First-principles data

According to rev-vdW-DF2, the CH3OH* → CH2OH* + H* step on rhodium(111) carrying 2.5 preadsorbed N,N'-dimethylacetamidinate (Me-amd) ligands per nm² (1.57 nm² cell, Me-amd: N,N'-dimethylacetamidinate) (remark: not checked against measurements) has a reaction energy E_rxn, non-interacting separate adsorbates of -0.02 eV.